| Formula | Symmetry | Method | Refractive index (RI) | n_max − n_min |
|---|---|---|---|---|
| KF3 | I4/mcm | r²SCAN, of the electrons alone | 1.579 | 0.360 |
| rhombohedral Ag₅Au₃S₄ | R3̄m, No. 166 | r²SCAN, of the electrons alone, at long wavelengths | 3.022 | 0.002 |
| alumotantite (AlTaO₄) | - | HSE06, of the electrons alone, at long wavelengths | 2.060 | 0.092 |
| NbP3O10 | P21 | r²SCAN, of the electrons alone, at long wavelengths | 1.643 | 0.047 |